Computed values

Calculations on W_i in GaAs (defect charge +2, total spin 1, approximate point group C3v) with DD-PBE0 on HSE06 geometries yield a combined contribution of all arsenic atoms to the net spin magnetisation of 0.51 electrons, a combined contribution of all gallium atoms to the net spin magnetisation of 0.18 electrons and a combined contribution of all tungsten atoms to the net spin magnetisation of 1.31 electrons.